Calculated properties

Tl2HgSiSe4 [I-42m], +1.5% biaxial strain in the (100) plane by HSE06 => length of lattice vector c 6.888 Å, D_calc 6.926 g/cm3, mean nearest-neighbor separation 2.622 Å, shortest bond length from Hg to its first coordination sphere 2.721 Å, largest Hg–ligand distance in the first coordination shell 2.721 Å, strain perpendicular to the (100) plane -1.161 %; vs expt.: unstrained Tl2HgSiSe4 (tetragonal, I-42m): a = 8.003, c = 6.688 Å, density 7.39 g/cm³ (X-ray density)
H₃SBr [R3m], +3% axial strain in the [11̄00] direction by HSE06+D3 (remark: doubtful: two programs disagree under rVV10) => length of lattice vector c 8.840 Å
Au2HgGeTe4 [I-42m], -1% uniaxial strain along [100] by r2SCAN => length of lattice vector c 12.46 Å, D_calc 7.727 g/cm3, mean nearest-neighbor separation 2.698 Å, shortest bond length from Te to its first coordination sphere 2.655 Å, largest Te–ligand distance in the first coordination shell 2.876 Å, average strain perpendicular to the loading direction 0.421 %
YMn₂Ga₂C (yttrium manganese gallium carbide) [P4/mmm], -3% axial strain in the [100] direction by r2SCAN => length of lattice vector c 5.592 Å, D_calc 6.575 g/cm3, mean nearest-neighbor separation 2.268 Å, shortest bond length from Y to its first coordination sphere 2.796 Å, largest Y–ligand distance in the first coordination shell 3.453 Å, average strain perpendicular to the loading direction 0.818 %